Simulation summary

* wurtzite AlN (P63mc), Li on Al's site next to Y on Al's site, charge -1, spin 1/2, about Cs symmetry, nucleus: N with 2 Al at 1.84 Å, 1 Y at 2.16 Å and 1 Li at 2.18 Å, with the most spin: PBEsol on HSE06 geometries ¹⁴N isotropic hyperfine coupling constant 18.0 MHz, axial part b of the ¹⁴N hyperfine interaction (A∥ = a_iso + 2b) 23.5 MHz, ¹⁴N nuclear quadrupole coupling constant 4.21 MHz, ∫(ρ↑ − ρ↓) dV over the atom's Voronoi cell 0.517 electrons